Computed values

r2SCAN run on P21/c monoclinic phase of ZrO₂ with Ho dopants at 12.5% of cation sites and charge-neutralizing O vacancies at 3.12% of sites, zero stress, one Zr₂₈Ho₄O₆₂ special quasirandom structure (SQS) (remark: not checked against measurements) finished: short lattice constant of the pseudocubic cell = 5.197 Å, intermediate pseudocubic lattice parameter = 5.241 Å, longest pseudocubic lattice parameter = 5.354 Å
r2SCAN+rVV10 run on H-passivated Si(100)-2×1 surface made up of H–Si–Si–H dimers, band of the antisymmetric C-H stretch of CH2 bonded to two C (one mode per cell) at the reacting site after the step Si-H* + Ru(EtCp)(dmpd) → Si-Ru(EtCp)* + Hdmpd (dmpd = 2,4-dimethylpentadienyl), cell covering 1.2 square nanometres (remark: the product may have lower forms) finished: vibrational frequency in the harmonic approximation = 3022 cm^-1, Morse-estimated fundamental ν01 = 2888 cm^-1, harmonic wavenumber after deuteration (H → D) = 2236 cm^-1
r2SCAN ΔSCF run on monoclinic HfO2 (space group P21/c), S on O's site next to Sr on Hf's site, charge 0, on the O site with 3 Hf at 2.04 to 2.14 Å, atom: S with 1 O at 1.68 Å, 5 Hf at 2.42 to 3.25 Å and 1 Sr at 2.72 Å, part of the defect (remark: such values missed their lab check, which had only other elements) finished: S 2p core-level shift with respect to S_O in the 0 charge state = 2.79 eV, initial-state S 2p binding-energy shift with respect to the S_O defect with charge 0 = 2.70 eV, core-hole screening contribution to the S 2p binding-energy shift with respect to substitutional S_O with charge 0 = 0.09 eV
optB88-vdW//rev-vdW-DF2 run on SiH₃CH₃(ads) on NbSi₂(10-12) with Si termination and a precoverage of 13.7 Si/nm², 1.53 nm² of surface per periodic cell (remark: the same calculation in rev-vdW-DF2 missed its lab check on clean surfaces; the layer has a lower arrangement that the search missed) finished: chemisorption or physisorption energy (negative if bound) = -0.45 eV
r2SCAN ΔSCF run on amorphous phase of In-Ga-Zn-O with 3:1:1 cation stoichiometry, In atom (with a share of the trapped electrons; neighbours O at 2.17, 2.28, 2.36, 2.36 and 2.37 Å; nearest metal In at 2.85 Å; 2.47 Å from the defect) at interstitial H (charge -1; as a hydroxyl; nearest metals Zn at 2.3 Å, In at 2.5 Å, Zn at 2.5 Å, In at 2.7 Å and In at 3.0 Å) (remark: not checked against measurements; a learned potential made the glass; metals trap two of the electrons, and in HSE06 such forms are almost never as stable as charge +1; without the cell's charged background, about 0.2 eV higher per unit of positive charge) finished: In 3d binding energy relative to the average for indium in the defect-free film = 0.07 eV
HSE06-D3(BJ)//r2SCAN+rVV10 with a ωB97M-V cluster correction run on α-quartz SiO2(0001) with 9.7 geminal silanols per nm², etch step (*O)SiCl3 + HCl(g) → *OH + SiCl4(g) (HCl breaking the last Si-O back bond; once the site has reacted with 1 HCl), 1.44 nm² cell (remark: r2SCAN+rVV10 missed its lab check on barriers; a higher saddle may lie on the way) finished: ΔE‡ relative to the adsorbed reactants = 2.39 eV, ΔETS vs. isolated reactants = 2.05 eV, Ea,rev (from adsorbed products) = 2.50 eV
r2SCAN run on amorphous Ga-Zn mixed oxide with a molar Ga-to-Zn ratio of 1:2, O atom (bonded to 4 Zn; 3.22 Å from the defect) at an O vacancy holding one H (charge +1; as H on metal; the missing O was bonded to 1 Ga and 3 Zn; nearest metals Zn at 1.7 Å, Zn at 2.3 Å, Zn at 2.5 Å, Zn at 2.6 Å and Ga at 3.3 Å) (remark: such values missed their lab check; a learned potential made the glass; includes a lasting rearrangement of the glass) finished: ¹⁷O QCC (C_Q) = -2.27 MHz, ηQ = 0.88
PBEsol on HSE06 geometries run on 4H-SiC (space group P63mc), vanadium (V, which isn't a vacancy) on Si's site next to a vacancy of Si, 4H polytype, charge -1, spin 1, on the hexagonal site of Si and the quasi-cubic site of Si, about Cs symmetry, nucleus: Si with 4 C at 1.83 to 1.91 Å, 3.68 Å from the atom with the most spin, mean of 2 alike finished: ∫(ρ↑ − ρ↓) dV over the atom's Voronoi cell = 0.013 electrons
RPBE run on a single Co adatom at a close-packed step of Ir(100) (remark: the same calculation in r2SCAN+rVV10 missed its lab check on barriers) finished: upper-terrace surface diffusion activation energy, hop mechanism = 0.854 eV, edge-diffusion activation barrier at the lower step edge (hop mechanism) = 0.767 eV, step-edge crossing barrier for a downward hop, referenced to the adatom at the upper edge = 1.029 eV, Ehrlich–Schwöbel barrier via hopping (saddle-point energy at the step minus that on the terrace) = 0.237 eV, Eex for descent of the step (from the upper edge) = 1.418 eV, ES barrier for descent by exchange, E_saddle(step) − E_saddle(terrace) = 0.626 eV
r2SCAN+rVV10 run on baddeleyite-type (P21/c) Hf₀.₅Zr₀.₅O₂ with Sr substituting 3.12% of the cations, dopant-compensating vacancies on 1.56% of the O sites and additional uncompensated vacancies on 1.56% of the O sites, zero stress, one Zr₁₆Hf₁₅SrO₆₂ special quasirandom structure (SQS) (remark: not checked against measurements) finished: theoretical band gap Eg (counting any defect levels) = 1.3 eV
r2SCAN run on m-ZrO₂, Nb_Zr–Si_Zr, charge +1, atom: Nb with 7 O at 1.93 to 2.26 Å, part of the defect finished: ground-state Bader charge of Nb = 2.84 e
HSE06 on r2SCAN geometries run on BN in the cubic F-43m structure with 1.56% of the N atoms replaced by Se (1.3×10²¹ cm⁻³), periodic dopants in charge state q = 0, undoped lattice parameters from r2SCAN, w/o SOC (remark: this method missed its lab check) finished: theoretical bandgap shift upon doping, measured between the host-like band edges = -0.269 eV
r2SCAN run on TiRu (space group Pm-3m), Pd diffusion by exchange with a vacancy, substituting for Ru, as a complex with a vacant Ru site finished: net Bader charge of the Pd atom in the transition state = -1.42 e, magnetic moment of Pd at the transition state = 0 μ_B, V_rel (saddle point) = 3.2 Å3, closest Pd-Ti contact in the saddle-point configuration = 2.66 Å, closest Pd-Ru contact in the saddle-point configuration = 3.02 Å
r2SCAN on HSE06 geometries run on C (space group Fd-3m), Co_C, charge 0, spin 1/2, about C2v symmetry, nucleus: C with 3 C at 1.51 to 1.52 Å and 1 Co at 1.75 Å, 1.75 Å from the atom with the most spin, mean of 2 alike (remark: in a test radical the isotropic part was over 25% off the all-electron value) finished: ¹³C isotropic hyperfine parameter a_iso = -13.9 MHz, dipolar part of the ¹³C hyperfine interaction, (A∥ − A_iso)/2 = -0.92 MHz
RPBE//rev-vdW-DF2 run on reaction Rh(MeCp)(chd)* + H* → Rh(chd)* + MeCpH* on Rh(211) precovered with 11.2 H per nm², 1.78 nm² cell, MeCpH: 1-methylcyclopentadiene, chd: 1,3-cyclohexadiene (remark: the clean surface's value is doubtful; the barrier may be too low, as DFT didn't follow the whole path; only an estimate, as no saddle converged; the clean surface's cell may differ in width) finished: TS energy shift, covered minus clean surface, gas-referenced = 1.08 eV
HISS run on cubic CdTe, Mo_Cd, total magnetic moment 2 μB for q = +2 and 3 μB for q = +1 (remark: such values missed their lab check) finished: Franck–Condon shift dFC in charge state +2, from the geometry of charge state +1 = 0.39 eV, dimensionless Huang–Rhys coupling constant S for the defect relaxing in charge state +2 from its charge +1 geometry = 43, effective phonon frequency ħΩ for charge state +2 in the +2/+1 configuration coordinate diagram = 9 meV, Franck–Condon shift dFC in charge state +1, from the geometry of charge state +2 = 0.41 eV, dimensionless Huang–Rhys coupling constant S for the defect relaxing in charge state +1 from its charge +2 geometry = 42, effective phonon frequency ħΩ for charge state +1 in the +2/+1 configuration coordinate diagram = 9 meV
PBEsol on r2SCAN geometries run on interstitial Be atom in amorphous hydrogenated silicon nitride, a-SiN:H, containing 20 at.% H, charge q = 0, average of all cells (remark: not checked against measurements; the glass is a bond-switching model; a lower path may be missing; may be too low, as a lower state was found; the guest binds to a flaw of the glass in some cells) finished: overall barrier to travel 10 Å from the most stable position = 2.78 eV
r2SCAN+rVV10 run on ferroelectric orthorhombic (Pca2_1) Hf₀.₅Zr₀.₅O₂(001) sandwiched between RuAl(110) electrodes under short-circuit conditions, 8 cation planes thick, ordered alloy, CsCl-type RuAl strained to fit the film, abrupt single-domain model, polarization counted from cubic fluorite, with 1/2 N added for each outermost cation at its top interface, polarized away from the top interface, planes counted from the interface that the polarization points away from (remark: not checked against measurements) finished: out-of-plane polar shift between the cation and anion sublattices at cation layer 2 = 0.27 Å, out-of-plane polar shift between the cation and anion sublattices at cation layer 3 = 0.28 Å, out-of-plane polar shift between the cation and anion sublattices at cation layer 4 = 0.28 Å, out-of-plane polar shift between the cation and anion sublattices at cation layer 5 = 0.29 Å, out-of-plane polar shift between the cation and anion sublattices at cation layer 6 = 0.29 Å, out-of-plane polar shift between the cation and anion sublattices at cation layer 7 = 0.30 Å
PBE0-D3(BJ)/SMD//B3LYP-D4 with no outer waters run on aqueous conversion of [Co(C5H7O2)2(H2O)2] (octahedral, quartet, ligand bound by 4 carbonyl O) to [Co(C5H7O2)2] (tetrahedral, quartet, ligand bound by 4 carbonyl O), balanced by liquid water; ligand, in any protonation state: acetylacetonate (remark: not checked against measurements) finished: Gibbs energy change under standard-state conditions at 25 °C = -0.1 kJ mol⁻¹
r2SCAN run on wurtzite GaN (space group P6₃mc), As_N–Zn_Ga, q = +1 (remark: the ground state's spin is unsure) finished: average net Bader charge of 2 nitrogen atoms at a distance of 4.3 Å from the defect centre = -1.57 e
LAK on r2SCAN geometries run on amorphous In-Zn mixed oxide with a molar In-to-Zn ratio of 1:5, Zn atom (bonded to 4 O; 3.99 Å from the defect) at an O vacancy (charge 0; the missing O was bonded to 4 Zn; nearest metals Zn at 1.6 Å, Zn at 1.7 Å, Zn at 1.8 Å, Zn at 2.0 Å and Zn at 3.4 Å) (remark: such values missed their lab check; a learned potential made the glass) finished: C_Q (e²qQ/h) of ⁶⁷Zn = -22.4 MHz
r2SCAN ΔSCF on r2SCAN+rVV10 geometries run on bare Pt(111) slab, O atom (in Cl3MoO; bonded to Mo) of the adsorbed product of the step MoOCl4 → MoOCl3* + Cl*, adsorbed at a surface density of 0.94 × 10¹⁴ per cm² (remark: not checked against measurements; the program warned about the relaxation's electronic state; the product may have lower forms) finished: O 1s binding energy shift relative to O bonded to Mo in gas-phase MoOCl₄ (work function of the adsorbate-free surface added) = -3.19 eV, O 1s BE shift, initial-state part (adsorbate-free surface WF added, reference: O bonded to Mo in gas-phase MoOCl₄) = -0.83 eV, electronic relaxation part of the work-function-corrected oxygen 1s XPS shift vs. O attached to Mo in MoOCl₄ vapour (Φ of the adsorbate-free surface added) = -2.36 eV
r2SCAN run on amorphous Ga-Zn mixed oxide with a molar Ga-to-Zn ratio of 1:5, Zn atom (bonded to 4 O; 3.76 Å from the defect) at an O vacancy (charge +2; the missing O was bonded to 1 Ga and 2 Zn; nearest metals Ga at 1.8 Å, Zn at 2.1 Å, Zn at 2.5 Å, Zn at 3.2 Å and Zn at 3.6 Å) (remark: such values missed their lab check; a learned potential made the glass) finished: C_Q (e²qQ/h) of ⁶⁷Zn = 28.2 MHz, ηQ = 0.40
HSE06 run on quartz-type GeO₂, Ti_Ge, charge +1, spin 1/2, about C1 symmetry, nucleus: O with 1 Ge at 1.85 Å and 1 Ti at 1.99 Å, with the most spin (remark: a lower, rearranged state exists) finished: site-projected net spin of p character (PAW sphere) = 0.699 electrons